Calculated properties

[GGA-PBEsol] Co₃Zn in #123, neutral Vac_Co (next to 8 Co and 4 Zn), 32-atom cell: density of states within about 0.4 eV of the Fermi energy = 1.030 states/eV per atom, spin polarization near EF = -56.49 %, total spin moment per cell = 33.66 Bohr magnetons, maximum site-projected spin moment = 1.715 Bohr magnetons
[rVV10] ordered Hf₀.₇₅Zr₀.₂₅Se₁.₅Te₀.₅ in #8: formation enthalpy = -1.15 eV atom⁻¹
[mBEEF] GaTaO₄ (gallium tantalate) in #60, (010)-oriented surface, 17.4 Å film: CBM depth below vacuum = 3.92 eV
[vdW-DF3-opt2] BaNiO₃ (barium nickelate) in #186 (remark: doubtful): calculated width of the largest electronic gap close to EF = 1.124 eV, calculated E_LUMO − E_HOMO = 1.124 eV
[PET-OMAD-S (machine-learned potential)] WPt₃ in #59, (001)-oriented surface, 9.7 Å film: surface energy σ = 2.04 J/m^2
[GGA-PBEsol] AgSb3Te4 in I4/mmm: density of states within about 0.4 eV of the Fermi energy = 0.470 states/eV per atom
[DFT-LDA] ZrAgAl in #187, (112̄0)-oriented surface, 4.5 Å film: WF = 4.09 eV
[HSE] Ba₂Bi₂S₅ in #12, (110)-oriented surface, 9.7 Å film: calculated Eg = 2.04 eV